{"formula": "Ru: the Ru(0001) surface with 2 O and 1 H added, structure b42e0d", "xc": "r²SCAN", "energy change from the start [eV]": -0.91}
{"formula": "HfO2: monoclinic HfO2 with 1 O and 4 H added, in charge state +2, structure f694bc", "xc": "PBEsol", "energy change from the start [eV]": -0.69}
{"formula": "SiC: 4H-SiC with 3 C added, in charge state +1, structure 923365", "xc": "PBEsol", "energy change from the start [eV]": -0.67}
{"formula": "Si: the Si(001) surface with 3 Ge added, structure f3ae3c", "xc": "PBEsol", "energy change from the start [eV]": 0.04}
{"formula": "SiO2: α-quartz with 1 C, 2 O and 1 H added, and 1 Si removed, in charge state +1, structure 8617d0", "xc": "PBEsol", "energy change from the start [eV]": -1.13}
{"formula": "GaN: GaN with 1 Si added and 2 Ga removed, in charge state −2, structure bf1947", "xc": "PBEsol", "energy change from the start [eV]": -0.56}
{"formula": "(111) face of copper after addition of 1 chlorine, 2 copper and 1 sulfur atoms (structure no. 571012)", "xc": "PBEsol", "energy change from the start [eV]": -0.91}
{"formula": "Ge: germanium with 2 O and 1 Si added, structure 9a8105", "xc": "PBEsol", "energy change from the start [eV]": 0.04}